At the r2SCAN+D3(BJ)-ATM level, Cu₃Nb₄ (space group P6/mmm) shows an atomic volume of 15.1 Å3/atom.